Crystal  Symmetry  System  Functional  Remark  Electron work function [eV]  experiment
(001)-oriented Ti8Zn surface  I4/mmm  7.8-Å-thick slab  r2SCAN  -  3.71  -
(11-20)-oriented NaFeH3 surface  P63/mmc  10.0-Å-thick slab  HSE06  doubtful: the run may have ended in a false, metastable or unconverged electronic or spin state  2.97  -
(001)-oriented Sr2Pt2Al3 surface  C2/m  6.5-Å-thick slab  HISS  doubtful  3.42  -
WSnS4  Cm  2D sheet, 1-layer-thick film  LDA  -  6.13  -
Ti3SiC  Pnma  (001) surface, 11.8 Å film  PBEsol  -  4.03  -
hcp Ba  P63/mmc  (0001) surface, 10.7 Å film  r²SCAN+D3(BJ)  -  2.31  Ba (bcc, Im-3m): work function 2.5 eV (photoelectric)
Sb2SeTe2  -  neutral Te antisite on the Sb site (next to 2 Se and 4 Te) in a sheet, 20-atom simulation cell  HISS  doubtful  4.86  -
(100)-oriented VRuGa surface  I4mm  10.5-Å-thick slab  HSE06  -  4.08  -